hybrid DFT (HSE06) run on AgLa2ScSe5 (Cmc21) finished: calculated minimum direct band gap = 0.91 eV, bandgap calculated with spin–orbit coupling (SOC) = 0.74 eV
hybrid DFT (HSE06) run on C2O6ScTl (C2/c) finished: calculated minimum direct band gap = 5.53 eV, bandgap calculated with spin–orbit coupling (SOC) = 5.24 eV, calculated minimum direct band gap with spin-orbit coupling = 5.51 eV
hybrid DFT (HSE06) run on BiCaLaO6Sr (Pc) finished: calculated minimum direct band gap = 4.16 eV, bandgap calculated with spin–orbit coupling (SOC) = 3.96 eV, calculated minimum direct band gap with spin-orbit coupling = 4.17 eV
hybrid DFT (HSE06) run on C10H8CoN2O6V2 (P-1) finished: calculated minimum direct band gap = 3.22 eV